{"formula": "bixbyite indium oxide", "sg": "No. 206", "case": "Mo(In)-V(In), charge +1, spin 1/2, on the In site with 6 O at a mean 2.18 Å and the In site with 6 O at a mean 2.19 Å, about C1 symmetry, nucleus: In with 6 O at 2.15 to 2.20 Å, 4.51 Å from the atom with the most spin", "xc": "PBEsol on HSE06 geometries", "remark": "this charge is never the stable one", "indium-115 quadrupole coupling constant eQV_zz/h [MHz]": 139, "Voronoi atomic spin population ρ [electrons]": 0.001}